First-principles data

crystal  space group  system  method  result
Ti₂PtNiGe₂  #160  +1% uniaxial strain parallel to [0001]  r²SCAN  ε(0) 25.3
half-Heusler HfPtGe  -  under uniaxial strain of +3.6% in the [001] direction, other dimensions fixed  PET-OMAD-S (machine-learned potential)  minimum optical phonon frequency ω_min at the Γ point (imaginary modes negative) 153.0 cm-1
Bi₂OSe₂  #12  -  HSE06+D3(BJ)  mean atomic volume 23.6 Å³ per atom
Li₂InAlS₄  #121  -  HSE06  ΔEf -1.25 eV per atom